First-principles data

## GaAlSb₂ (#115), aluminum-site silver (Ag_Al), an ordered alloy
HSE06 results
distance between Ag and its nearest neighbor Sb in the -1 charge state: 2.67 angstrom
Δr(Ag) from the lattice site, q = -1: 0.01 angstrom
distance between Ag and its nearest neighbor Sb in the -2 charge state: 2.67 angstrom
Δr(Ag) from the lattice site, q = -2: 0.01 angstrom

## zinc-blende indium antimonide (#216), indium-site silver (Ag_In)
HSE06 results
remark: this charge state isn't settled
distance between Ag and its nearest neighbor Sb in the 0 charge state: 2.69 angstrom
Δr(Ag) from the lattice site, q = 0: 0.07 angstrom
distance between Ag and its nearest neighbor Sb in the -1 charge state: 2.70 angstrom
Δr(Ag) from the lattice site, q = -1: 0.05 angstrom
distance between Ag and its nearest neighbor Sb in the -2 charge state: 2.69 angstrom
Δr(Ag) from the lattice site, q = -2: 0.04 angstrom